First-principles data

Task: estimate the RPBE//rev-vdW-DF2 result for the reaction Ti(CH3)Cl3(g) + Si2H6(g) → TiSi2(s) + H2(g) + CH4(g) + 3 HCl(g) (remark: this method missed its lab check, putting depositions too far uphill).
Answer: reaction energy without zero-point or thermal corrections 1.14 eV, ΔrG at 200 °C, pi = 1 bar for every gas -0.30 eV, ΔrG at 300 °C, pi = 1 bar for every gas -0.60 eV and ΔrG at 400 °C, pi = 1 bar for every gas -0.89 eV

Task: estimate the rev-vdW-DF2 result for the reaction Ir(C2H4)2(acac)(g) + 7 O3(g) → Ir(s) + 9 CO(g) + 15/2 H2(g) + 7 O2(g) (acac: acetylacetonate) (remark: this method missed its lab check, putting depositions too far uphill).
Answer: reaction energy without zero-point or thermal corrections -11.92 eV, ΔrG at 200 °C, pi = 1 bar for every gas -24.29 eV, ΔrG at 300 °C, pi = 1 bar for every gas -26.49 eV and ΔrG at 400 °C, pi = 1 bar for every gas -28.68 eV

Task: estimate the r2SCAN+rVV10//rev-vdW-DF2 result for the reaction W((CH3)3CN)2(N(CH3)2)2(g) + 2 Zn(C2H5)2(g) → W(s) + 2 Zn(g) + 2 CH3C(CH2)CH3(g) + 4 C2H4(g) + 4 HCN(g) + 7 H2(g) (remark: this method missed its lab check, putting depositions too far uphill).
Answer: reaction energy without zero-point or thermal corrections 15.51 eV, ΔrG at 200 °C, pi = 1 bar for every gas 3.02 eV, ΔrG at 300 °C, pi = 1 bar for every gas 0.85 eV and ΔrG at 400 °C, pi = 1 bar for every gas -1.34 eV

Q: What does optB88-vdW//rev-vdW-DF2 give for the reaction 5 TiCpCl3(g) + 27/2 Si2Cl6(g) + 5/2 H2(g) → Ti5Si3(s) + 24 SiCl4(g) + 5 CpH(g) (remark: this method missed its lab check, putting depositions too far uphill)?
A: The reaction energy without zero-point or thermal corrections is 7.23 eV, the ΔrG at 200 °C, pi = 1 bar for every gas is 2.87 eV, the ΔrG at 300 °C, pi = 1 bar for every gas is 2.04 eV and the ΔrG at 400 °C, pi = 1 bar for every gas is 1.27 eV.

Q: What does optB88-vdW//rev-vdW-DF2 give for the reaction Hf(N(CH3)2)3Cp(g) + 1/2 Si2H6(g) → HfSi(s) + 4 C2H4(g) + 3 HCN(g) + 7/2 H2(g) (remark: this method missed its lab check, putting depositions too far uphill)?
A: The reaction energy without zero-point or thermal corrections is 8.08 eV, the ΔrG at 200 °C, pi = 1 bar for every gas is 0.93 eV, the ΔrG at 300 °C, pi = 1 bar for every gas is -0.36 eV and the ΔrG at 400 °C, pi = 1 bar for every gas is -1.64 eV.